DFT results

compound & symmetry & system & theory & remark & result & expt. \\
\hline
Ta$_{3}$Zr$_{2}$NbSn$_{2}$ & Pm & - & PET-MAD-S 1.6 (machine-learned potential) & - & volume per atom 20 Å³/atom & - \\
hafnium titanate & P$\bar{4}$2$_{1}$m & neutral hafnium antisite on the titanium site (Hf$_\text{Ti}$), 24-atom simulation cell & HSE06 & - & calculated largest energy gap near the Fermi level 4.115 eV; calculated ε(lowest unoccupied) − ε(highest occupied) 4.115 eV & HfTiO4 (orthorhombic, Pbcn): optical gap = 3.42 eV (nanostructure, nanocrystalline sputtered film, allowed indirect transition, optical transmission) \\
SnGeSi$_{4}$N$_{8}$ & R3m & neutral nitrogen vacancy (V$_\text{N}$) (next to 1 Ge and 3 Si), supercell size: 28 atoms, reference: pure elements & PBEsol & doubtful: it includes the strain energy of another functional's geometry & E$_{f}$ 3.9 eV & - \\
RbNaH$_{2}$O$_{2}$ & Pm & neutral fluorine in an interstitial position (F$_\text{i}$), biaxial ε$_{∥}$ = +1%, (001) plane in the ordered lattice's basis, cell size 36 atoms & PBE & - & largest host-atom relaxation distance 1.161 Å & - \\
ZrGe2Si3N8 & Pm & neutral N vacancy (site 7 of 8), 42-atom cell & LDA & - & calculated largest energy gap near the Fermi level 0.901 eV; calculated ε(lowest unoccupied) − ε(highest occupied) 0.000 eV & - \\
Bi$_{4}$Se$_{3}$Te$_{3}$ & Cm & neutral selenium antisite on the bismuth site (Se$_\text{Bi}$) (site 1 of 4), supercell size: 30 atoms, reference: pure elements & rVV10 & - & E$_{f}$ 1.9 eV & - \\
RhPt & R-3m & (11-20) surface, 9.5 Å film & PBEsol & - & average nearest-neighbor distance ⟨d$_{NN}$⟩ 2.640 Å; separation of the film's two opposite outermost atomic planes 8.011 Å; shortest interatomic distance d$_{min}$ 2.605 Å & - \\
calcium chloride & - & (001) slab, slab thickness of about 10 Å & r2SCAN & - & ionization potential (IP) 7.1 eV & - \\
Fe2P-type Pt$_{2}$Ge(10$\bar{1}$0) surface & P$\bar{6}$2m & 11.9 Å thick film & r2SCAN & - & DOS near E$_{F}$ (about ±0.2 eV) 0.300 states/eV per atom & - \\
NbW3S5Se3 & Cm & neutral W vacancy (next to 5 S and 1 Se), 24-atom cell & optB86b-vdW & doubtful & DOS near E$_{F}$ (about ±0.4 eV) 0.447 states/eV per atom & - \\
bismuth telluride & R$\bar{3}$m & two-dimensional structure, 1 monolayer & HSE06@PBE & - & conduction band minimum below the vacuum level 4.1 eV & Bi2Te3 (R-3m): electron affinity = 5.2 eV \\
CuZn2GaSe4 & R3m & Al substituting for Zn (site 1 of 2), under +1% of biaxial strain in the (0001) plane (on the ordered crystal's own axes), 25% Al & PBEsol & - & unit cell dimension a 4.031 Å; c-axis lattice parameter 40.54 Å; mean dopant–neighbour distance over the 4 closest atoms 2.475 Å; per-atom volume change ΔV/V$_{0}$ 5.241 % & - \\